With a calculation of effective masses (r2SCAN on HSE06's structure, without spin-orbit coupling), we obtain for ordered Ga$_{0.5}$Al$_{0.5}$Br$_{2}$ [No. 52] a density-of-states mass of the electrons of 2.83 mₑ, a density-of-states mass of the holes of 10.28 mₑ, a mean hole mass of 9.49 mₑ, an electrons' least distance to the next band, among the states near their edge of 0.00 eV, an electron mass in the lightest direction of 1.03 mₑ and an electron mass in the heaviest direction of 2.50 mₑ.

With r²SCAN, we obtain for Lu2O2S [P-3m1] a density-of-states mass of the electrons of 1.16 mₑ, a density-of-states mass of the holes of 2.95 mₑ, an electrons' least distance to the next band, among the states near their edge of 1.48 eV, an electron mass in the lightest direction of 0.62 mₑ, an electron mass in the heaviest direction of 0.78 mₑ and a distance from the electrons' edge to the other spin's of 0.00 eV.

Calculations on behoite (Be(OH)$_{2}$) with r²SCAN yield a density-of-states mass of the electrons of 0.54 mₑ, a density-of-states mass of the holes of 3.95 mₑ, an electrons' least distance to the next band, among the states near their edge of 2.69 eV, an electron mass in the lightest direction of 0.53 mₑ, an electron mass in the heaviest direction of 0.55 mₑ and a distance from the electrons' edge to the other spin's of 0.00 eV.

With a calculation of effective masses (r2SCAN on HSE06+D3's structure, without spin-orbit coupling), we obtain for AlSe [R-3m] a density-of-states mass of the electrons of 0.98 mₑ, a density-of-states mass of the holes of 1.11 mₑ, a mean hole mass of 0.49 mₑ, an electrons' least distance to the next band, among the states near their edge of 1.25 eV, an electron mass in the lightest direction of 0.33 mₑ and an electron mass in the heaviest direction of 0.48 mₑ.

With a calculation of effective masses (r2SCAN on HSE06's structure, without spin-orbit coupling), we obtain for Li$_{2}$Ti$_{4}$O$_{9}$ [No. 165] a density-of-states mass of the electrons of 10.65 mₑ, a density-of-states mass of the holes of 11.94 mₑ, a mean hole mass of 4.11 mₑ, an electrons' least distance to the next band, among the states near their edge of 0.00 eV, an electron mass in the lightest direction of 3.25 mₑ and an electron mass in the heaviest direction of 4.87 mₑ.

Calculations on SrSc$_{2}$Te$_{4}$ [No. 62] with r2SCAN+rVV10 yield a density-of-states mass of the electrons of 0.73 mₑ, a density-of-states mass of the holes of 0.68 mₑ, an electrons' least distance to the next band, among the states near their edge of 0.13 eV, an electron mass in the lightest direction of 0.29 mₑ, an electron mass in the heaviest direction of 1.46 mₑ and a distance from the electrons' edge to the other spin's of 0.00 eV.

With r2SCAN+rVV10, we obtain for ZrSnF$_{6}$ [No. 67] a density-of-states mass of the electrons of 6.70 mₑ, a density-of-states mass of the holes of 3.08 mₑ, an electrons' least distance to the next band, among the states near their edge of 0.02 eV, an electron mass in the lightest direction of 0.95 mₑ, an electron mass in the heaviest direction of 47.93 mₑ and a distance from the electrons' edge to the other spin's of 0.00 eV.

Calculations on K2TiF6 [P-3m1] with r2SCAN+U+rVV10, without spin-orbit coupling, at 300 K yield a density-of-states mass of the electrons of 24.23 mₑ and a density-of-states mass of the holes of 25.20 mₑ.

With r²SCAN, we obtain for Lu$_{2}$GeI$_{2}$ [No. 166] a density-of-states mass of the electrons of 1.90 mₑ, a density-of-states mass of the holes of 2.06 mₑ, an electrons' least distance to the next band, among the states near their edge of 2.45 eV, an electron mass in the lightest direction of 0.25 mₑ, an electron mass in the heaviest direction of 10.74 mₑ and a distance from the electrons' edge to the other spin's of 0.00 eV.

Calculations on MgSb$_{2}$Te$_{4}$ [No. 166] with r2SCAN+rVV10 yield a density-of-states mass of the electrons of 0.60 mₑ, a density-of-states mass of the holes of 0.42 mₑ, an electrons' least distance to the next band, among the states near their edge of 0.30 eV, an electron mass in the lightest direction of 0.20 mₑ, an electron mass in the heaviest direction of 0.27 mₑ and a distance from the electrons' edge to the other spin's of 0.00 eV.

Calculations on orthorhombic CaZrO3 [Pnma] with r²SCAN yield a density-of-states mass of the electrons of 0.95 mₑ, a density-of-states mass of the holes of 3.88 mₑ, an electrons' least distance to the next band, among the states near their edge of 0.08 eV, an electron mass in the lightest direction of 0.82 mₑ, an electron mass in the heaviest direction of 1.28 mₑ and a distance from the electrons' edge to the other spin's of 0.00 eV.

With r2SCAN+rVV10, we obtain for CsTlSiS3 [C2/m] a density-of-states mass of the electrons of 1.78 mₑ, a density-of-states mass of the holes of 3.06 mₑ, an electrons' least distance to the next band, among the states near their edge of 0.81 eV, an electron mass in the lightest direction of 0.71 mₑ, an electron mass in the heaviest direction of 2.08 mₑ and a distance from the electrons' edge to the other spin's of 0.00 eV.